LaFe2AlO6 [P4/mmm]; optPBE-vdW; density of states within about 0.2 eV of the Fermi level: 0.453 states/eV per atom; spin polarisation near the Fermi level: -40.61 %; largest spin moment on one atom: 2.491 μB
Eu1 Ni1 [Cmcm, #63], using the EuPd cell parameters; optPBE-vdW (remark: doubtful: the average over energy may be far from the value at the Fermi level itself, and can even change the other way); density of states within about 0.2 eV of the Fermi level: 4.095 states/eV per atom